With PBEsol+D3, we obtain for a two-dimensional (2D) nanosheet of indium monoselenide (R3m) (2 layers) a hole effective mass m_h* harmonically averaged over directions of 2.263 mₑ. Calculations on MgCd2ZnTe4 (I-4) with PET-OMat-S (machine-learned potential) yield an elastic constant C44 of 20.49 GPa and a VRH Poisson's ratio of 0.319. With LDA, we obtain for a neutral antimony vacancy defect (VSb) (next to 6 Te) in GeSb2S2Te2 (R3m) (28-atom cell, from the pure elements) (remark: doubtful: it includes the strain energy of another functional's geometry) a formation energy of 1.65 eV. With r2SCAN, we obtain for a neutral tungsten vacancy defect (Va_W) in VWN2 (Imm2) (32-atom cell, from the pure elements) a formation energy of -0.15 eV. With r2SCAN+D3(BJ), we obtain for HfSn2S4Se2 (Cm) an average volume per atom of 23.8 Å³ per atom. With PET-OMat-S (machine-learned potential), we obtain for the (110) surface of Zr2PdZn (P4/mmm) (4.8 Å film) a surface formation energy of 1.41 J m-2. Calculations on MgAl3 (Cmmm) with LDA (remark: doubtful: the k-mesh, or the interpolation on it, may be too coarse) yield a mean density of states in a window of roughly ±0.4 eV centred on E_F of 0.353 states/eV per atom. With PBEsol, we obtain for a (0001) surface slab of Au2Ag (about 14 Å thick ({111} on the underlying cubic axes), with Ni for the outermost Au) a workfunction of 4.92 eV.